First-principles data

Task: estimate the rSCAN result for SrPt3Si2 (P6/mmm) (remark: doubtful).
Answer: density of states within about 0.2 eV of the Fermi level 0.473 states/eV per atom

Task: estimate the LDA result for B27 SiTi.
Answer: density of states within about 0.2 eV of the Fermi level 0.316 states/eV per atom

Q: What does HSE06 give for orthorhombic AlBiInP (#25)?
A: The density of states within about 0.2 eV of the Fermi level is 0.016 states/eV per atom, the shear modulus (Hill average) is 29.02 GPa, the Young's modulus (Hill average) is 74.21 GPa, the Poisson's ratio (Hill average) is 0.279, the longitudinal speed of sound in a polycrystal is 4.114 km/s and the transverse speed of sound in a polycrystal is 2.279 km/s.

Q: What does HSE06 give for orthorhombic ordered YAs₀.₇₅Sb₀.₂₅ (#65) (on the lattice of Sc4As3Sb)?
A: The density of states within about 0.2 eV of the Fermi level is 0.085 states/eV per atom.

Task: estimate the r²SCAN result for B1 CdSe (-1% biaxial strain in the (001) plane).
Answer: density of states within about 0.2 eV of the Fermi level 0.160 states/eV per atom, mean Fermi velocity 3.154 10⁵ m/s, energy relative to the unstrained cell 2.283 meV/atom and mean in-plane stress, positive in tension -1.409 GPa

Q: What does LDA+U+SOC give for BaAg4Sb2 (R-3m) (on the lattice of SrAg4Sb2)?
A: The density of states within about 0.2 eV of the Fermi level is 0.178 states/eV per atom.

Q: What does r²SCAN give for tetragonal Ag-Cu compound AgCu₈ (#139) (+1.6% biaxial strain in the (001) plane) (remark: doubtful: the k-mesh, or the interpolation on it, may be too coarse)?
A: The density of states within about 0.2 eV of the Fermi level is 0.284 states/eV per atom.

Task: estimate the HSE06 result for tetragonal Mg-Nb-Pt compound MgNbPt₂ (#123).
Answer: density of states within about 0.2 eV of the Fermi level 0.268 states/eV per atom and mean Fermi velocity 7.959 10⁵ m/s